First-principles data

[ωB97M-V//ωB97X-D3(BJ)] gas-phase dissociative electron attachment e⁻ + Si(OMe)(OEt) → Si(OMe) + OEt⁻ (remark: not checked against measurements): thermochemical threshold at 0 K = 3.23 eV
[HSE06] H interstitial in amorphous In-Ga-Zn-O (In:Ga:Zn = 3:1:1), model 7 (168 atoms/cell), Fermi level at EC, reservoir ½H2 (remark: a learned potential made the glass; the activation energy is too high, to judge by measurements): sum of the lowest formation energy and the long-range migration barrier, charge +1 = -0.20 eV
[r2SCAN+rVV10] short-circuited TiC(111)/wz-Al0.67Sc0.33N(0001)/TiC(111) heterostructure with each electrode terminated by its C plane, single-domain film of 8 cation layers, zigzag-chain ordering of the minority cation, NaCl-type TiC coherently strained to the film (remark: this method missed its lab check; the electrode is strained by up to 7.1%; an electrode reconstructed; an interface reacted; a band edge is near the Fermi level in r2SCAN+rVV10, so carriers may spill into the film; includes any change in the interface's bonding): n-type Schottky barrier for P away from the electrode relative to P toward it = 1.52 eV, ferroelectric modulation of the electron barrier height after scaling to a thick film (polarisation away from minus towards the electrode) = 1.75 eV, λ_eff = 0.073 Å
[transition-state theory on RPBE//r2SCAN+rVV10] amorphous SiO2 (4.1 OH/nm²), etch step (*O)2SiF(OH) + HF(g) → (*O)SiF2(OH) + *OH (HF breaking the Si-O back bond), site with one Si atom initially bonded to one F (1.59 Å) and three O (1.59, 1.61, 1.63 Å), 1.45 nm² surface cell (remark: r2SCAN+rVV10 missed its lab check on barriers; a higher saddle may lie on the way; one patch of a glass that a learned potential made; one site of one small amorphous model; the reference surface relaxed to a lower form; the surface is metastable, as it has a lower form): log10 of the rate of passing over the activation barrier in s⁻¹ per available site, gas reactant at 1 Torr, 250 °C = -6.2, log10 of the rate of passing over the activation barrier in s⁻¹ per available site, gas reactant at 1 Torr, 600 °C = -2.7, log10 of the rate constant (s⁻¹) from the adsorbed state at 25 °C = -6.9, log10 of the rate constant (s⁻¹) from the adsorbed state at 250 °C = 1.3
[HSE06-D3(BJ)//r2SCAN+rVV10] AlN(0001) with a mixed 3:1 NH2:NH3 termination, one group on every top Al atom, dicarbonyl(cyclopentadienyl)(ethyl)ruthenium adsorbed, simulation cell cross-section 1.00 nm² (remark: not checked against measurements; the polar slab has an unscreened field): E_ads of the molecule (negative = bound) = -0.65 eV
[r2SCAN-D4//PBE0-D3(BJ)] the gas-phase reaction Al(CH3CH(CH2)CH3)2(dmap) → AlH(CH3CH(CH2)CH3)(dmap) + CH3C(CH2)CH3, dmap: 1-dimethylamino-2-propoxide (remark: the same calculation in ωB97M-V missed its lab check): ΔH_rxn at 298 K = 102.7 kJ/mol
[LAK on r2SCAN geometries] amorphous InGaZnO4, Zn atom (bonded to 4 O; 3.64 Å from the defect) at an O vacancy holding one H (charge -1; as H on metal; the missing O was bonded to 2 Ga and 1 Zn; nearest metals Zn at 1.6 Å, Ga at 1.8 Å, Ga at 1.9 Å, Zn at 3.2 Å and In at 3.3 Å) (remark: such values missed their lab check; a learned potential made the glass; it may ionize in a larger cell; metals trap two of the electrons, and in HSE06 such forms are almost never as stable as charge +1; the sign means little, as η is near 1): ⁶⁷Zn C_Q = 17.2 MHz
[r2SCAN+rVV10] clean Cu(111) surface after uptake of 6.1 O atoms/nm², reaction O(g) → O(surface), 0.66 nm^2 surface supercell (remark: this method missed its lab check): mean ΔE_rxn from zero up to this coverage = -4.61 eV
[vdW-DF2] WF6 on a (2×2)-O overlayer at fcc hollows on Ir(111), θ_O = 1/4 ML, molecular adsorption, coverage 0.98 nm⁻² (remark: not checked against measurements; partly dissociated, with a bond stretched by over 18%; a bond of the surface opens): adsorption energy, negative when adsorption is favourable = -0.35 eV
[r2SCAN+rVV10] vacancy-compensated Ge-doped rocksalt GaN (Ge on 18.8% and vacancies on 6.25% of all cation sites), stress-free, Ga36Ge9N48 SQS supercell, one configuration: average volume per cation = 18.53 Å³
[r2SCAN+rVV10//rev-vdW-DF2] H atom transfer from adsorbed HCHO to the Si-terminated Mo3Si(110) surface, leaving HCO* (remark: not checked against measurements): reaction energy at infinite separation of the adsorbed species = 0.42 eV
[rev-vdW-DF2] an adlayer of N(CH3)2 on Si-terminated IrSi(011) (axes b < a < c), 1.57 nm² cell: work function for an areal density of 0.6 adsorbates per nm² = 4.63 eV, mean Bader charge per adsorbate at 0.6 per nm² = -0.67 e, work function for an areal density of 1.3 adsorbates per nm² = 4.44 eV, mean Bader charge per adsorbate at 1.3 per nm² = -0.69 e, work function for an areal density of 1.9 adsorbates per nm² = 4.26 eV, mean Bader charge per adsorbate at 1.9 per nm² = -0.70 e